## Se segregated at the Σ9 (114)[1-10] symmetric tilt grain boundary in bcc Mo, best interstitial site found, one segregated atom per 0.84 nm² of boundary plane
r²SCAN results
remark: this method missed its lab check
E_seg relative to a substitutional site in bulk Mo (negative if bound): -1.68 eV